First-principles data

Y7Rh2Te2 in Imm2 by r2SCAN meta-GGA → mean Bader effective charge QB of Y 1.32 e, mean Bader effective charge QB of Rh -2.95 e, mean Bader effective charge QB of Te -1.66 e
Rh6In5Al in Cmmm, #65 by r2SCAN meta-GGA → mean Bader effective charge QB of Rh -0.88 e, mean Bader effective charge QB of In 0.69 e, mean Bader effective charge QB of Al 1.81 e
C15H15NO4S in P-1 by r2SCAN+rVV10 → mean Bader effective charge QB of C 0.14 e, mean Bader effective charge QB of H 0.10 e, mean Bader effective charge QB of O -1.29 e, mean Bader effective charge QB of N -1.47 e, mean Bader effective charge QB of S 3.14 e
Co2MnSe4 in Fd-3m, #227 by r2SCAN meta-GGA → mean Bader effective charge QB of Co 0.63 e, mean Bader effective charge QB of Mn 1.07 e, mean Bader effective charge QB of Se -0.58 e